Task: estimate the r2SCAN result for Ga2Sr3O6 (C2/m).
Answer: enthalpy of formation -2.57 eV atom⁻¹

Q: What does r2SCAN give for NiCaGe (Pnma)?
A: The enthalpy of formation is -0.54 eV atom⁻¹.

Task: estimate the HSE06+D3 result for Sn2Bi2Te5 (P-3m1).
Answer: calculated min. direct gap 0.48 eV, calculated electronic band gap Eg with SOC included 0.07 eV, density ρ 7.59 g cm⁻³ and energy above the lowest-energy combination of other phases 0 meV/atom

Q: What does r2SCAN give for Ga24ScB7N32 (P1) (no spin)?
A: The enthalpy of formation is -0.65 eV atom⁻¹.

Q: What does r2SCAN+U give for a neutral O-site vacancy in Mg2MnP2O8 (P21/c)?
A: The vacancy-induced change in total magnetic moment is 0.00 μB.

Q: What does r2SCAN give for Zn11K (I41/amd)?
A: The enthalpy of formation is -0.07 eV atom⁻¹.

Q: What does DD-r2SCANH with spin-orbit coupling give for Al2GeTe (I-42d)?
A: The calculated electronic band gap is 1.57 eV.

Task: estimate the r2SCAN+rVV10 result for Li2TeCl6 (P-31m).
Answer: bulk modulus B 17 GPa

Q: What does r2SCAN+rVV10 give for HgCu2GeTeS3(110) surface (Cm) (remark: from the mean of two faces 0.7 eV apart; about 0.4 eV more on a face of like energy; a learned potential puts a cut that couldn't be used 0.08 J/m² lower)?
A: The χ (semilocal DFT) is 4.62 eV and the ionization energy (IE) calculated with a semilocal XC functional is 4.84 eV.

Q: What does the study of a defect (r2SCAN, against HSE06's band edges) give for the O interstitial in β-Si3N4?
A: The defect formation energy at mid-gap under the most favorable growth conditions is 4.81 eV and the ΔEf of the interstitial (EF at mid-gap, μ of the pure element) is 0.95 eV.

Q: What does HSE06 give for In3AgAs2Te2 (P-4m2)?
A: The hole Fermi surface complexity factor (HSE06) is 0.6, the HSE06 hole effective mass along the lightest direction is 0.32 m_e, the maximum effective mass of holes over all directions with the HSE06 hybrid functional is 0.62 m_e, the smallest HSE06 direct gap between the top two valence bands near the band edge is 0.11 eV, the assured valence-band Fermi surface complexity factor Nv*K* from HSE06 is 0.6 and the assured hole density-of-states effective mass (HSE06) is 0.28 m_e.

Task: estimate the r2SCAN result for Cu3InO6 (C2/m).
Answer: shear modulus 44 GPa and Young's modulus 113 GPa

Q: What does r2SCAN+rVV10 give for TlGe3SbTe5 (R3m)?
A: The density ρ is 6.67 g cm⁻³, the energy above the lowest-energy combination of other phases is 26 meV/atom and the atomization energy per atom is 3.08 eV atom⁻¹.

Q: What does r2SCAN give for Al2InPd5 (I4/mmm)?
A: The average volume per atom is 15.1 A^3/atom.

Task: estimate the r2SCAN result for a neutral Mg-site vacancy in GaIrMg2 (Fm-3m) (Mg-rich).
Answer: formation enthalpy -2.47 eV

Q: What does r2SCAN give for Ag24S8ClF7(11-20) surface (R3) (remark: may be polar)?
A: The surface energy σ is 0.34 J m⁻².